formula; space group; system; method; calculated energy gap [eV]; lab value
In2Si2O7; P21/m; +0.75% uniaxial strain along [100]; HSE; 4.15; -
cinnabar-type cadmium(II) telluride; -; +2.4% shear strain between [11-20] and [0001]; HSE12s; 1.12; unstrained CdTe (phase not stated): band gap = 1.5 eV (unstressed)
C14H16Cu2N8S4; P-1, No. 2; at 1 GPa; HSE06+D3(BJ); 2.14; -
intermetallic CaAgBi; P63mc, No. 186; -; LDA+SOC; 0.00; -
TiCr2AlC2; P63/mmc; at 5 GPa; HSE; 0.00; -
C2H4N4; P21/c, No. 14; -; HSEsol; 6.08; -
C2H5SbO2; P1, No. 1; at 4 GPa; HSE06+D3(BJ); 4.51; -
C8H18P2O4; C2/m; -; HISS; 6.01; -